First-principles data

DFT (LDA) predicts that rhombohedral PdS2Sn (R-3m) has a density of electronic states g(E) within roughly 0.2 eV on either side of the Fermi level of 0.570 states/eV per atom and an average Fermi velocity of 6.407 10⁵ m/s.

DFT (LDA) gives orthorhombic CV (Cmcm) a density of electronic states g(E) within roughly 0.2 eV on either side of the Fermi level of 0.502 states/eV per atom and an average Fermi velocity of 4.615 10⁵ m/s.

DFT-PBEsol gives tetragonal Au4In3Zn (P4/mmm) a density of electronic states g(E) within roughly 0.2 eV on either side of the Fermi level of 0.393 states/eV per atom.

DFT-r2SCAN predicts that monoclinic Ge3MoSiW (Cm) has a density of electronic states g(E) within roughly 0.2 eV on either side of the Fermi level of 0.137 states/eV per atom.

MN15-L predicts that tetragonal FeMnZn4 (P4/mmm) has a density of electronic states g(E) within roughly 0.2 eV on either side of the Fermi level of 0.310 states/eV per atom, a spin polarization near the Fermi level of -26.51 % and a maximum atom-resolved spin moment of 4.001 μB.

DFT (LDA) predicts that HfNb3C2P2 (P3m1) has a density of electronic states g(E) within roughly 0.2 eV on either side of the Fermi level of 0.250 states/eV per atom.

DFT-r2SCAN predicts that monoclinic Al2AsIn2N3 (Pm) has a density of electronic states g(E) within roughly 0.2 eV on either side of the Fermi level of 0.111 states/eV per atom.

DFT (LDA) gives Sr5In (R32) (remark: doubtful: the average over energy may be far from the value at the Fermi level itself, and can even change the other way) a density of electronic states g(E) within roughly 0.2 eV on either side of the Fermi level of 1.287 states/eV per atom.

DFT (LDA) gives hexagonal In3Ir2Mg3Pt (P-62m) a density of electronic states g(E) within roughly 0.2 eV on either side of the Fermi level of 0.437 states/eV per atom.

DFT-PBEsol gives tetragonal PPt5Ti (P4/mmm) (+2.25% shear strain between [110] and [001]) a density of electronic states g(E) within roughly 0.2 eV on either side of the Fermi level of 0.602 states/eV per atom, a total energy per atom referenced to zero strain of 1.554 meV per atom and a τ of 1.483 GPa.

vdW-DF2 predicts that rhombohedral GaLa4Mg3 (R-3m) (at 1 GPa) has a density of electronic states g(E) within roughly 0.2 eV on either side of the Fermi level of 1.075 states/eV per atom.

DFT-HSE06 gives hexagonal AsCs4Hg2P (P-6m2) a density of electronic states g(E) within roughly 0.2 eV on either side of the Fermi level of 0.525 states/eV per atom.

DFT (LDA) predicts that hexagonal C2N3Nb4W (P-6m2) has a density of electronic states g(E) within roughly 0.2 eV on either side of the Fermi level of 0.356 states/eV per atom.

r²SCAN+rVV10+SOC predicts that trigonal Mo2SSe2Te (P3m1) has a density of electronic states g(E) within roughly 0.2 eV on either side of the Fermi level of 0.400 states/eV per atom.

SCAN gives L12 Pt3Ti (Pm-3m) (on the lattice of HfPt3) a density of electronic states g(E) within roughly 0.2 eV on either side of the Fermi level of 0.395 states/eV per atom and an average Fermi velocity of 2.676 10⁵ m/s.

DFT-r2SCAN gives orthorhombic Rh5Ti (Cmmm) a density of electronic states g(E) within roughly 0.2 eV on either side of the Fermi level of 1.023 states/eV per atom.

mBEEF predicts that cubic AlLa3O (Pm-3m) (+3.38% shear strain between [110] and [001]) has a density of electronic states g(E) within roughly 0.2 eV on either side of the Fermi level of 0.620 states/eV per atom, a total energy per atom referenced to zero strain of 2.764 meV per atom and a τ of 1.105 GPa.

DFT-PBEsol gives monoclinic MoP2 (C2/m) (on the lattice of NbP2) a density of electronic states g(E) within roughly 0.2 eV on either side of the Fermi level of 0.341 states/eV per atom.

AM05 gives cubic Ga2NSc6 (Fm-3m) (+1% biaxial strain in the (001) plane, other dimensions held) a density of electronic states g(E) within roughly 0.2 eV on either side of the Fermi level of 0.891 states/eV per atom.

DFT-HSE06 predicts that YAu2Al (Fm-3m) has a density of electronic states g(E) within roughly 0.2 eV on either side of the Fermi level of 0.345 states/eV per atom and an average Fermi velocity of 9.371 10⁵ m/s.

HSE03 predicts that RhAl (P4/mmm) has a density of electronic states g(E) within roughly 0.2 eV on either side of the Fermi level of 0.197 states/eV per atom and an average Fermi velocity of 6.704 10⁵ m/s.

r²SCAN+SOC gives cubic Al2La6O (Fm-3m) (-0.75% uniaxial strain along [110]) a density of electronic states g(E) within roughly 0.2 eV on either side of the Fermi level of 0.907 states/eV per atom, a total energy per atom referenced to zero strain of 0.335 meV per atom and a longitudinal stress in uniaxial tension (+) or compression (−) of -0.501 GPa.

r²SCAN+D3(BJ)-ATM predicts that Y2C electride (R-3m) (+1.6% biaxial strain in the (0001) plane) has a density of electronic states g(E) within roughly 0.2 eV on either side of the Fermi level of 0.782 states/eV per atom, an average Fermi velocity of 2.105 10⁵ m/s, a total energy per atom referenced to zero strain of 6.957 meV per atom and an average in-plane stress (tensile positive) of 2.984 GPa.

DFT-HSE06 gives hexagonal NSn2Zn (P63/mmc) (remark: doubtful) a density of electronic states g(E) within roughly 0.2 eV on either side of the Fermi level of 0.321 states/eV per atom.